Calculated properties

| Compound | Symmetry | System | Functional | Remark | Result | experiment |
|---|---|---|---|---|---|---|
| FePt2Ni | P4/mmm | - | DFT-PBEsol | - | net magnetic moment 1.18 μB per atom | - |
| rhombohedral ordered Sc0.6In0.4N | #166 | - | MACE-MPA-0+D3(BJ) (machine-learned potential) | - | elastic constant C44 101.7 GPa; Poisson's ratio (Hill average) 0.245; longitudinal speed of sound in a polycrystal 7.535 km/s; transverse speed of sound in a polycrystal 4.381 km/s; elastic Debye temperature 636.9 K | - |
| CaCd2As2 | P-3m1 | +1.5% biaxial strain in the (0001) plane | WC | - | lowest optical phonon at the zone centre (negative if imaginary) 65.45 cm⁻¹ | - |
| TiRu2Al | Fm-3m | on the lattice of TiNi2Al | DFT-PBEsol | - | bulk modulus 344 GPa | - |
| Si8C7Ge | Pm | - | DFT-PBE | - | formation energy -0.04 eV per atom | - |
| SiC | P-6m2 | - | vdW-DF-cx | - | shear modulus (Hill average) 63.76 GPa; Young's modulus (Hill average) 157.9 GPa; elastic constant C11 519.8 GPa; elastic constant C12 181.2 GPa; elastic constant C13 5.03 GPa | SiC (phase not stated): shear modulus = 181 GPa (ceramic, 99.99% pure), Young's modulus = 480 GPa |
| monoclinic ordered HfSe1.25Te0.75 | #8 | Cm order with 33% unlike pairs | PBE+D3(BJ) | - | formation energy -1.13 eV per atom | - |
| CSi9 | I-4m2 | - | TPSS | doubtful: it includes the strain energy of another functional's geometry | formation energy 0.15 eV per atom | - |
| tetragonal ordered Zr0.5Ti0.5O2 | #115 | - | DFT-PBEsol | - | lattice constant a 3.483 Å; lattice constant c 5.146 Å; density 5.403 g/cm³; mean distance to the nearest neighbour 1.986 Å; shortest distance from Zr to its first shell of neighbours 2.015 Å; longest distance from Zr to its first shell of neighbours 2.015 Å | Zr0.5Ti0.5O2 (orthorhombic, Pbcn): density = 5.15 g/cm³ (theoretical density from unit cell) |
| ZnTeO4 | F-43m | - | DFT-PBEsol | - | bulk modulus 64 GPa | - |
| monoclinic Pb3SeO6 | #11 | - | rev-vdW-DF2 | doubtful | hole mass (harmonic mean over directions) 3.051 m_e | - |
| rhombohedral ordered NiGe0.25Si0.75 | #146 | +2.4% uniaxial strain along [1-100], other dimensions held | DFT (LDA) | - | theoretical band gap 0.00 eV | - |